DFT results

With PBEsol, we obtain for tetragonal LuHfZr2N [No. 123] a bulk modulus K of 129 GPa.
With PBEsol, we obtain for monoclinic Mg4Hg2Se2TeS3 [No. 5] a bulk modulus K of 50 GPa.
With SevenNet-0 (machine-learned potential), we obtain for hexagonal MgHf4InC2 [No. 187] a bulk modulus K of 105 GPa.
With PET-OMat-S (machine-learned potential), we obtain for rhombohedral Cd3MgS3Se [No. 160] a bulk modulus K of 51 GPa.
With r2SCAN, we obtain for orthorhombic Sc4Sb2AsTe [No. 65] a bulk modulus K of 74 GPa.
With PBEsol, we obtain for cubic TaRu3B [No. 221] a bulk modulus K of 299 GPa.
With PET-OMat-S (machine-learned potential), we obtain for trigonal Ti3PtZn2 [No. 164] a bulk modulus K of 125 GPa.
Calculations on monoclinic Sr2Ca2Mg2AsP3 [No. 8] with PET-OMat-S+D3(BJ) (machine-learned potential) yield a bulk modulus K of 48 GPa.
Calculations on hexagonal Y3PdZn3Si2 [No. 189] with PET-OMat-S (machine-learned potential) yield a bulk modulus K of 84 GPa.
With PBEsol, we obtain for cubic CoRh2In [No. 225] a bulk modulus K of 201 GPa.
With PET-OMAD-S+D3(BJ) (machine-learned potential), we obtain for trigonal Ca2SCl2 [No. 164] a bulk modulus K of 31 GPa.
Calculations on hexagonal KAgTe [No. 189] with SevenNet-l3i5 (machine-learned potential) yield a bulk modulus K of 30 GPa.